| Crystal | Space group | Method | Formation energy [eV per atom] |
|---|---|---|---|
| NbPt6Ag | P4/mmm | DFT-r2SCAN | -0.4 |